First-principles data

Compound & Symmetry & System & Functional & Remark & Result & observed \\
\hline
La3Si6N11 & P4bm, No. 100 & - & HSE & - & calculated smallest valence-to-conduction band separation at the same k-point 4.28 eV; calculated SOC-corrected band gap 4.28 eV & - \\
Pt2InSb (10-10) & P-6m2, No. 187 & - & RPBE & - & RPBE-calculated hydrogen adsorption energy ΔE_H* -0.27 eV; RPBE E_ad(OH) 0.23 eV; ΔE_H* − ΔE_OH* from RPBE -0.50 eV & - \\
Mg8NbPd40Sb7 & I4/mmm & - & r²SCAN & - & magnetic moment 0.0 μB/atom & - \\
K2CuP (1 0 0) & Cmcm, No. 63 & - & r2SCAN+rVV10 & - & ionisation energy 1.6 eV & - \\
NpAsTe & P2_1/m, No. 11 & - & r2SCAN+rVV10 & - & highest magnetic moment on any atom 3.68 Bohr magnetons; μ_0M_s 0.00 T; absolute spin polarisation at the Fermi level 0.00 %; energy advantage of parallel spin alignment over the best alternative arrangement -164 meV per magnetic atom & - \\
L12 Ni3Ge & - & compare: elements & RPBE & - & volume V from the Hammer–Hansen–Nørskov functional (RPBE) 11.75 Å^3/atom; E_form (GGA-RPBE) -0.260 eV/atom & formation enthalpy -117 kJ/mol \\
Hf3Sn & P4_2/n, No. 86 & - & r2SCAN+rVV10 & - & crystal density 12.19 g/cm^3; energy relative to competing phases 59 meV per atom; E_coh per atom 6.14 eV/atom; electronic DOS g(E_F) 0.83 per eV per atom & - \\
Sr4RuO6 (12-32) & R-3c, No. 167 & - & r²SCAN & - & surface energy σ 1.1 J/m² & - \\
Ni5Si2 & Cccm, No. 66 & P_{i} center & r²SCAN & with one Si atom pushed out of its site & volume change on inserting one P atom 12.1 Å³ & - \\
NiPt3Ga (0 1 0) & Cmcm, No. 63 & - & the study of adsorption in the RPA (on RPBE's orbitals and structures) & - & RPA site energy difference for adsorbed H (atop minus most favorable other site) 0.11 eV & - \\
trigonal caesium antimony bromide & - & - & r²SCAN & - & ΔH_f -1.4 eV/atom & - \\
SrCaTbBiO6 & P2_1, No. 4 & - & r2SCAN+rVV10, without spin-orbit coupling, averaged at 300 K, over all directions & - & average effective mass of holes 4.97 mₑ & - \\
Ba2La2Se5 & Cmce, No. 64 & - & r2SCAN+rVV10 & - & modulus of rigidity (G) 25 GPa; modulus of elasticity in tension 66 GPa & - \\
WSiO5 & P4/n & - & r²SCAN & - & mean atomic volume 12 Å^3/atom & - \\
Zr5Pb3 & P63/mcm & - & r2SCAN+rVV10 & - & bulk modulus K 108 GPa & - \\
KMgP & P4/nmm, No. 129 & - & HSE06+D3 & - & magnetic moment 0.0 μB/atom & - \\